DFT results

formula & space group & system & functional & remark & result \\
\hline
gaseous CHClI⁻ & - & anion of: chloroiodomethyl radical & ωB97M-V//ωB97X-D3(BJ) & - & ground-state spin multiplicity (2S + 1) 1 \\
AlCl3 on an a-InGaZnO4 surface with an OH density of 6.9 nm⁻² & - & intact molecule, surface coverage 0.86 nm^-2 & r²SCAN+rVV10 & one small patch, and a learned potential made the glass; the surface is metastable, as it has a lower form; a bond of the surface opens & Q$_{Bader}$(adsorbate), net 0.07 e; change in vacuum level on adsorption 0.90 eV \\
Ga-site Cu with added H close to the a-Al$_2$O$_3$/a-InGaZnO$_4$ interface & - & 1.9 Å into the amorphous InGaZnO4 from interface 1 & HISS & one site in one model; a metastable level in HSE06; the same calculation in HSE06 missed its lab check & Fermi level above the amorphous InGaZnO$_4$ VBM at which charge states +1 and 0 have equal formation energy 1.20 eV \\
a free-standing (111) film of 5 cation layers cut from polar orthorhombic (Pca21) ZrO2 & - & polar axis c, with 4 × (O replaced by 2 F) on each face per 46 Å² cell & r²SCAN+rVV10 & not checked against measurements & relative energy of the parent bulk polymorph, referenced to bulk monoclinic P21/c 34.8 meV per cation; vacuum level on the side the polarization points toward minus that on the opposite side -0.69 eV; IE shift vs. bare film (from bulk E$_v$, avg. of both faces) 1.43 eV \\
α-cristobalite SiO$_2$(101) surface with 4.9 single silanol groups per nm² & - & C atom (in C2F3O2; bonded to 3 F and C) of the adsorbed product of the step OH* + CF3COOH → O2CCF3* + H2O, coverage 0.61 per nm² & r²SCAN+rVV10 & the product may have lower forms & shortest C-F bond distance 1.33 angstrom; longest C–F bond 1.35 angstrom; carbon–carbon bond length 1.55 angstrom; z coordinate relative to the highest non-hydrogen atom of the slab without adsorbate 2.2 angstrom \\
gaseous MoO2Cl(NHMe2) & - & name: chloro(dimethylamine)dioxomolybdenum & ωB97M-V//ωB97X-D3(BJ) & not checked against measurements & adiabatic electron affinity 1.34 eV \\
(001)-oriented polar orthorhombic Hf$_{0.5}$Zr$_{0.5}$O$_2$ (space group Pca2_1) between short-circuited (110)-oriented tungsten electrodes & - & 8 cation planes thick, ordered alloy, bcc W strained to fit the film, abrupt single-domain model, polarization counted from cubic fluorite, with Nb in place of all the outermost cations and 1/2 O added for each outermost cation at its top interface, polarized toward the top interface, planes counted from the interface that the polarization points away from & r²SCAN+rVV10 & not checked against measurements & layer-resolved out-of-plane cation–anion polar shift (cation layer 2) 0.28 angstrom; layer-resolved out-of-plane cation–anion polar shift (cation layer 3) 0.29 angstrom; layer-resolved out-of-plane cation–anion polar shift (cation layer 4) 0.29 angstrom; layer-resolved out-of-plane cation–anion polar shift (cation layer 5) 0.29 angstrom; layer-resolved out-of-plane cation–anion polar shift (cation layer 6) 0.30 angstrom; layer-resolved out-of-plane cation–anion polar shift (cation layer 7) 0.30 angstrom \\
bromine–mercury neutral-atom pair in isolation & - & lowest electronic state found, classical scattering by the repulsive part of the potential, by centre-of-mass energy & scalar-relativistic r²SCAN & not checked against measurements & MTCS at 100 eV 5.10 Å²; MTCS at 300 eV 3.31 Å²; MTCS at 1000 eV 1.90 Å²; MTCS at 3000 eV 1.04 Å² \\
hcp Ru(0001) / 3 atomic planes of Ta-terminated rock-salt TaN(111) / CsCl-type RuAl(110) junction & - & listed from the bottom up, matched at 21:16:11 surface cells, strained by up to 2.7%, each crystal's close-packed rows turned from the last one's by 11° then 11° & r²SCAN & this method missed its lab check; an idealized interface; it has moments that may be an artifact & work of adhesion of the interface between the lower Ru and the TaN layer 5.74 J/m2; interfacial work of adhesion, TaN to upper RuAl 5.10 J/m2 \\
wurtzite ZnO with Na on 8.33% of the cation sites and Ga on 8.33% of the cation sites & - & stress-free, one quasi-random Zn40Na4Ga4O48 cell & r²SCAN+rVV10 & not checked against measurements & unit-cell edge length a 3.249 angstrom; unit-cell parameter c 5.210 angstrom \\
Li$_7$Ge$_2$ & Cmmm & r2SCAN structure, axes c < a < b & r²SCAN & - & ballistic conductance per unit area across the (111) plane 0.204 ×10¹⁵ S/m² \\
(0001) surface of rhenium carrying 8.6 F per nm² on the terrace & - & etch step *ReF5 + *F → ReF6(g) (the Re is an adatom, and takes F from the terrace), 1.05 nm² cell & r²SCAN+rVV10 & not checked against measurements & kinetic barrier 1.50 eV; reverse barrier from the adsorbed products 0.04 eV \\